First-principles data

formula & system & theory & remark & log10 of the prefactor of desorption of the gaseous product in s⁻¹ at 250 °C & log10 of the desorption rate constant of the gaseous product in s⁻¹ at 250 °C \\
\hline
a-SiO$_2$ with a surface OH coverage of 4.1 per nm² & reaction [C4H9O3P]H* + Ru(EtCp)(dmpd) → [C4H9O3P]Ru(EtCp)* + Hdmpd (Ru(EtCp)(dmpd) = (2,4-dimethylpentadienyl)(ethylcyclopentadienyl)ruthenium) at a full inhibitor layer of butylphosphonic acid (bound by BuPO3H2 + OH* → PC4H10O3* + H2O; 3.4 per nm²), 1.45 nm² periodic slab, gas held at 10 Pa & transition-state theory on r2SCAN+rVV10 & not checked against measurements; one patch of a glass that a learned potential made; the separated products may be too high; the slab has a lower form; with estimated vibrations & 19.7 & 3.9 \\